Calculated properties

MnCo3Ag3O8 [P2/m] was studied in r²SCAN+U+rVV10, where its ΔHf equals -1.08 eV per atom.
CoGe3 [Cmmm] was studied in r²SCAN, where its ΔHf equals 0.18 eV per atom.